Simulation summary

C vacancy near the interface of SiO2 on 4H-SiC(11-20), 0.8 Å into the 4H-SiC from interface 2, at a site bonded to 1 O + 3 Si; HISS (remark: one site in one model; one charge is only metastable; the same calculation in HSE06 missed its lab check); thermodynamic transition level ε(-1/-2) relative to the 4H-SiC valence band maximum: 4.20 eV